Computed values

We ran r2SCAN-D4/SMD//B3LYP-D4 with no outer waters and a literature proton hydration energy on the aqueous-phase redox equilibrium [VCl2(H2O)4]⁺ + e⁻ ⇌ [VCl2(H2O)4]⁰ (remark: the same calculation in ωB97M-V/SMD missed its lab check; the method's mean absolute error on like measurements is 0.26 V) and found that its standard reduction potential E° versus the standard hydrogen electrode is -0.11 V.

We ran ωB97M-V/SMD//B3LYP-D4 with no outer waters and a literature proton hydration energy on the aqueous half-reaction [Cu(SO4)(H2O)5] + e⁻ ⇌ [Cu(SO4)(H2O)3]⁻ + 2 H2O (ligand, in any protonation state: sulfate) (remark: this method missed its lab check; the method's mean absolute error on like measurements is 0.49 V) and found that its standard reduction potential E° versus the standard hydrogen electrode is 0.44 V.

When the aqueous half-reaction [CrO2Cl2(H2O)2] + 3 H⁺ + 3 e⁻ ⇌ [CrCl2(OH)(H2O)3] is calculated with ωB97M-V/C-PCM//B3LYP-D4 with no outer waters (remark: the same calculation in ωB97M-V/SMD missed its lab check), the standard reduction potential E° versus the standard hydrogen electrode is 1.76 V.

We ran PBE0-D3(BJ)/SMD//B3LYP-D4 with no outer waters on the aqueous half-reaction [MoF(OH)3(H2O)2] + H⁺ + e⁻ ⇌ [MoF(OH)2(H2O)3] (remark: the same calculation in ωB97M-V/SMD missed its lab check; the method's mean absolute error on like measurements is 0.38 V) and found that its standard reduction potential E° versus the standard hydrogen electrode is -0.37 V.